Computed values

1. amorphous phase of In-Ga-Zn-O with 2:1:2 cation stoichiometry, Zn atom (bonded to 4 O at 1.92 to 2.06 Å), defect-free, quenched sample 3: LAK on r²SCAN geometries (remark: such values missed their lab check; a learned potential made the glass) C_Q(⁶⁷Zn) 20.1 MHz